crystal & case & method & remark & 0 K thermochemical threshold energy [eV] \\
\hline
gas-phase dissociative ionization e⁻ + GaH3(SMe2) → GaH3 + Me2S⁺ + 2 e⁻ & - & r²SCAN-D4//ωB97X-D3(BJ) & not checked against measurements & 9.22 \\
appearance of H⁺ from gaseous SiH(SH) under electron impact (co-products: Si(SH) + 2 e⁻) & - & ωB97M-V//ωB97X-D3(BJ) & not checked against measurements & 16.68 \\
EI fragmentation RhCl(NH$_2$) + e⁻ → [NH$_2$]⁺ + RhCl + 2e⁻ (gas phase) & - & ωB97M-V//ωB97X-D3(BJ) & not checked against measurements; a ground state's spin is unsure & 13.48 \\
gas-phase dissociative ionization e⁻ + MgH(NMe2) → Mg(NMe2) + H⁺ + 2 e⁻ & - & B2GP-PLYP-D3(BJ)//ωB97X-D3(BJ) & not checked against measurements & 16.43 \\
the gas-phase dissociative electron attachment e⁻ + Rh(MeCp)(C4H6) → Rh(MeCp)⁻ + 1,3-C4H6 & ligand: butadiene & PBE0-D3(BJ)//ωB97X-D3(BJ) & not checked against measurements & 2.73 \\
the gas-phase ion-pair formation e⁻ + CH2tBu → CH3C(CH)(CH3)2⁺ (rearranged) + H⁻ + e⁻ & parent molecule: neopentyl radical & CCSD(T)//ωB97X-D3(BJ) & not checked against measurements & 9.26 \\
SH⁻ formation from B(SH)$_2$ by gas-phase DEA with loss of neutral B(SH) & - & ωB97M-V//ωB97X-D3(BJ) & not checked against measurements & 1.08 \\
ion-pair production in the gas phase (e + GaFBr → GaF⁺ + Br⁻ + e) & - & CCSD(T)//ωB97X-D3(BJ) & not checked against measurements & 8.61 \\
the gas-phase dissociative electron attachment e⁻ + HNSi → NH⁻ + Si & parent molecule: iminosilylene & r²SCAN-D4//ωB97X-D3(BJ) & not checked against measurements & 6.01 \\
dissociative ionization of gaseous RhH(OAc)$_2$ by electron impact to give RhH(OAc), rearranged OAc⁺ and 2 outgoing electrons & - & r²SCAN-D4//ωB97X-D3(BJ) & not checked against measurements & 12.10 \\
gas-phase dissociative ionization e⁻ + WCl5(SMe2) → WCl4(SMe2)⁺ + Cl + 2 e⁻ & - & B2GP-PLYP-D3(BJ)//ωB97X-D3(BJ) & not checked against measurements & 10.11 \\
the gas-phase dissociative electron attachment e⁻ + EtCOOH → CH3CH2CO2⁻ + H & parent molecule: propionic acid & B2GP-PLYP-D3(BJ)//ωB97X-D3(BJ) & not checked against measurements & 1.34 \\